Calculated properties

When the Zr-W compound Zr8W (I4/mmm, tetragonal) ((001) in-plane biaxial strain of +0.5%) is calculated with r2SCAN, the cell volume per atom is 22.3 Å^3/atom.
When CuFeBr2I2 (P1, triclinic) ((010) in-plane biaxial strain of -2%) is calculated with r2SCAN+rVV10, the electron effective mass is 4.23 m0.
We ran HSE06 on MgLiCuSnSTe3 (P1) and found that its theoretical lowest direct band-gap energy E_dir is 1.445 eV and its median optical transition energy is 5.290 eV.
We ran PBEsol on the Fe-Ir-Pt compound FeIrPt6 (I4/mmm, tetragonal) ((001) in-plane biaxial strain of +1%) and found that its ε_zz (z normal to the (001) plane) is -1.102 %.
We ran r2SCAN on the Ag-Pd-Zn compound AgPd2Zn (Fm-3m, cubic) (initial structure: I4/mmm) and found that its B_0 is 148 GPa.
We ran PBEsol on InBPSb (Pmmm, orthorhombic) and found that its theoretical bandgap energy is 0.00 eV.
When thallium manganese fluoride (Tl2MnF4) (I4/mmm, tetragonal) is calculated with PBEsol, the E_f is -1.89 eV atom⁻¹.
When Ta7Co (Im-3m) is calculated with r2SCAN+rVV10, the density of states within about 0.2 eV of the Fermi energy is 1.002 states/eV per atom.
We ran r2SCAN on orthorhombic TiNiSi (uniaxial strain ∥ [100]: +1%) and found that its longest Si–neighbour distance in the first coordination sphere is 2.628 Å and its mean transverse strain ε_trans is -0.256 %.
When InAl5AsSb5 (P3m1, trigonal) is calculated with r2SCAN, the unit-cell edge length a is 4.365 Å, the lattice parameter c is 21.33 Å, the mass density is 4.403 g/cc and the mean nearest-neighbor separation is 2.637 Å.
We ran PBEsol+DMFT on Ti3Co4Al (P4/mmm) and found that its max. long-lived d moment (PM state) is 0.406 μ_B, its largest instantaneous d-shell moment m_inst is 1.608 μ_B and its ratio of the quasiparticle effective mass to the band mass is 1.649.
When the Ag-Al compound Ag8Al (I4/mmm, tetragonal) (fixed Ag8Pb cell) is calculated with r2SCAN (remark: doubtful), the density of states within about 0.2 eV of the Fermi energy is 0.317 states/eV per atom.
When the Ti-Cu-Pd compound TiCuPd (P6/mmm, hexagonal) (fixed TiCuAu cell) is calculated with TM, the theoretical bandgap energy is 0.00 eV.
When magnesium manganese niobium oxide (MgMn2NbO6) (P1, triclinic) is calculated with PBEsol+U, the magnetic moment per atom is 0.10 μB per atom.
We ran PBEsol on ErZrCo2 (Fm-3m) (-3% biaxial strain in the (110) plane) (remark: doubtful) and found that its density of states within about 0.2 eV of the Fermi energy is 1.938 states/eV per atom, its ⟨v_F⟩ is 1.371 10⁵ m/s, its electron spin polarization in an energy window around E_F is -64.74 % and its strain-induced change in total energy is 18.56 meV atom⁻¹.
When CSi5 (P3m1, trigonal) is calculated with PET-OMat-S (machine-learned potential), the E_f is 0.25 eV atom⁻¹.